First-principles data

La2ZrTiO7 (space group Cmc21)
functional: DFT-PBEsol
volume per atom: 13.5 Å³/atom

Mo3ReS6Se2 (space group P3m1, No. 156)
functional: vdW-DF
density of states within about 0.4 eV of the Fermi energy: 0.252 states/eV per atom